Q: What does DFT (r2SCAN) give for GaN (P63mc) with Ge on 2.78% of the N sites (1.2×10²¹ cm⁻³) (periodic array of neutral dopants, at the undoped r2SCAN lattice, no spin-orbit coupling) (remark: not checked against measurements; the valence band edge is ill-defined)?
A: The calculated mean energy of the lowest minority-spin impurity band in the gap (above the valence band edge) is 0.86 eV, the calculated bottom of the lowest minority-spin impurity band in the gap (above the valence band edge) is 0.67 eV, the calculated top of the lowest minority-spin impurity band in the gap (above the valence band edge) is 1.51 eV, the occupied fraction of the lowest minority-spin defect band inside the band gap is 94 %, the share on Ge of the lowest minority-spin impurity band in the gap is 30 % and the contribution from atoms neighbouring the Ge impurity to the lowest-lying minority-spin defect band in the gap is 26 %.

Q: What does DFT (r2SCAN) give for 4H-SiC (P63mc) with N on 1.56% of the Si sites (7.6×10²⁰ cm⁻³) (periodic array of neutral dopants, site beside 4 C (quasi-cubic), at the undoped r2SCAN lattice, site symmetry m, no spin-orbit coupling) (remark: not checked against measurements; another form is close in energy, and other methods may prefer it)?
A: The calculated mean energy of the lowest minority-spin impurity band in the gap (above the valence band edge) is 0.21 eV, the calculated bottom of the lowest minority-spin impurity band in the gap (above the valence band edge) is 0.07 eV, the calculated top of the lowest minority-spin impurity band in the gap (above the valence band edge) is 0.38 eV, the occupied fraction of the lowest minority-spin defect band inside the band gap is 100 %, the share on N of the lowest minority-spin impurity band in the gap is 19 % and the contribution from atoms neighbouring the N impurity to the lowest-lying minority-spin defect band in the gap is 25 %.